Crystal  Symmetry  Method  Result
SiBAsO6  P212121  r2SCAN+rVV10  density 3.24 g cm⁻³; energy above the convex hull of competing phases 29 meV atom⁻¹; cohesive energy 5.67 eV per atom
Ho3Er3Ta4B20  P6/mmm  r2SCAN+rVV10  rigidity modulus 224 GPa; Young's modulus 507 GPa